First-principles data

1. β-N4Si3, Si-site Al, charge state -1, free-carrier scattering neglected, defect concentration 1 × 10²⁰ cm⁻³, directionally averaged: HSE06 (partly with r²SCAN force constants) + T-matrix and Boltzmann transport (remark: the same calculation in r2SCAN missed its lab check on dopants that give free carriers; the defect's scattering is probably a little low; this method makes the pure crystal's conductivity far too high) added thermal resistivity at 300 K 1.3 m K/kW